DFT results

a-InGaO (In:Ga = 1:5), Ga atom (with a share of the trapped electrons; neighbours O at 1.84, 1.88 and 1.91 Å; nearest metal In at 2.62 Å; 2.62 Å from the defect) at an O vacancy holding one H (charge -1; as H on metal; the missing O was bonded to 3 Ga; nearest metals Ga at 1.8 Å, Ga at 1.8 Å, Ga at 2.6 Å, Ga at 3.4 Å and Ga at 3.5 Å); r2SCAN (remark: a learned potential made the glass; metals trap two of the electrons, and in HSE06 such forms are almost never as stable as charge +1; includes a lasting rearrangement of the glass); gain of s electrons in the atom's sphere (relative to the same atom without the defect): 0.14
amorphous In-Ga-Zn oxide (In:Ga:Zn = 3:1:1), In atom (with a share of the trapped electrons; neighbours O at 2.03, 2.10, 2.26 and 2.52 Å; nearest metal In at 2.85 Å; 1.89 Å from the defect) at an O vacancy (charge 0; the missing O was bonded to 4 In; nearest metals In at 1.8 Å, In at 1.9 Å, In at 2.3 Å, In at 2.8 Å and Zn at 3.8 Å); r2SCAN (remark: a learned potential made the glass; the structure isn't a minimum in HSE06; includes a lasting rearrangement of the glass); gain of s electrons in the atom's sphere (relative to the same atom without the defect): 0.09
am-In2O3, In atom (with a share of the trapped electrons; neighbours O at 2.11, 2.23, 2.23, 2.28 and 2.42 Å; nearest metal In at 3.22 Å; 1.95 Å from the defect) at an O vacancy (charge 0; the missing O was bonded to 4 In; nearest metals In at 1.8 Å, In at 1.9 Å, In at 2.2 Å, In at 2.9 Å and In at 3.5 Å); r2SCAN (remark: a learned potential made the glass; it may ionize in a larger cell); gain of s electrons in the atom's sphere (relative to the same atom without the defect): 0.07
a-InZnO (In:Zn = 5:1), In atom (with a share of the trapped electrons; neighbours O at 2.09, 2.14, 2.16 and 2.33 Å; nearest metal In at 2.95 Å; 2.38 Å from the defect) at an O vacancy holding one H (charge -1; as H on metal; the missing O was bonded to 3 In; nearest metals In at 1.8 Å, In at 2.1 Å, In at 2.4 Å, In at 3.4 Å and In at 3.6 Å); r2SCAN (remark: a learned potential made the glass; it may ionize in a larger cell; metals trap two of the electrons, and in HSE06 such forms are almost never as stable as charge +1); gain of s electrons in the atom's sphere (relative to the same atom without the defect): 0.08